DFT results

crystal; space group; case; functional; remark; me* [m_e]
MnS; Cmc21; +1.5% [100] uniaxial strain; r2SCAN; doubtful; 1.21